{"compound": "ordered Cs0.5Rb0.5NaS", "space_group": "#99", "system": "cadmium substituting for sodium, 1 in 8", "method": "PBEsol", "calculated widest band gap in the vicinity of the Fermi level [eV]": 1.872, "calculated HOMO-LUMO energy gap ΔEHL [eV]": 0.000}
{"compound": "RbNaO", "space_group": "P4/nmm", "system": "(100) surface, 8.1 Å film", "method": "BLYP+D3(BJ)", "CBM depth below vacuum [eV]": 0.35}
{"compound": "Ta7NbC8", "space_group": "P2/m", "system": "neutral Ta vacancy (site 3 of 5), 32-atom cell", "method": "WC", "electronic DOS in a window of about ±0.4 eV centered on the Fermi energy [states/eV per atom]": 0.299}
{"compound": "ScGe2", "space_group": "Cmcm", "method": "PBEsol", "remark": "doubtful", "electronic DOS in a window of about ±0.4 eV centered on the Fermi energy [states/eV per atom]": 0.409}
{"compound": "BaCu2InS4", "space_group": "#121", "system": "neutral indium-on-barium antisite, 32-atom cell", "method": "r²SCAN", "mean outward relaxation of the nearest neighbours around the defect [angstrom]": -0.224, "max. displacement of host atoms [angstrom]": 0.392}
{"compound": "Ti2Nb5Mo", "space_group": "I4/mmm", "system": "Ta substituting for Nb (14-fold site), 1 in 20", "method": "rev-vdW-DF2", "remark": "doubtful: it includes the strain energy of another functional's geometry", "energy of substitution [eV]": 0.00}
{"compound": "Cu2Al3", "space_group": "#164", "system": "tin substituting for copper, 1 in 12", "method": "LDA", "remark": "doubtful: it includes the strain energy of another functional's geometry", "energy of substitution [eV]": 2.71}
{"compound": "AgGa2AsSe2(100) surface", "space_group": "#119", "system": "10.0 Å film", "method": "MACE-MPA-0 (machine-learned potential)", "specific surface energy [J m⁻²]": 0.37}
{"compound": "8H-silicon carbide", "system": "manganese substituting for silicon (site 2 of 4), 12.5% Mn", "method": "LDA (VWN)", "remark": "doubtful: the moment doesn't fit the electron count, so bands are partly filled on this k-mesh", "net magnetic moment of the simulation cell (spin only) [μ_B]": 2.037, "maximum spin magnetic moment on a single atom [μ_B]": 1.932}
{"compound": "Ti3GeN2", "space_group": "P63/mmc", "method": "r²SCAN", "unit-cell parameter a [angstrom]": 3.001, "c-axis length [angstrom]": 17.86}
{"compound": "HfCoNiIn", "space_group": "F-43m", "system": "(110) surface, 4.4 Å film", "method": "HSE06", "net magnetization [μB/atom]": 0.12}
{"compound": "Ag2WSe4", "space_group": "#121", "system": "free-standing 2D crystal, 1 layer", "method": "HSE06", "CBM depth below vacuum [eV]": 3.71}
{"compound": "PoSbBr", "space_group": "#156", "system": "free-standing 2D crystal, 1 layer", "method": "HISS+SOC", "calculated lowest direct bandgap [eV]": 1.224}
{"compound": "Ca2Al3Se6", "space_group": "#12", "method": "r2SCAN+D3(BJ)-ATM", "electronic DOS in a window of about ±0.4 eV centered on the Fermi energy [states/eV per atom]": 0.350}
{"compound": "In6GaAlN8", "space_group": "P3m1", "method": "HSE06@PBE", "calculated widest band gap in the vicinity of the Fermi level [eV]": 1.316, "calculated HOMO-LUMO energy gap ΔEHL [eV]": 1.316}
{"compound": "BaIr", "space_group": "#194", "system": "neutral vacancy on the iridium sublattice (site 2 of 2), 32-atom cell, Ir-rich", "method": "r²SCAN", "formation enthalpy [eV]": 1.41}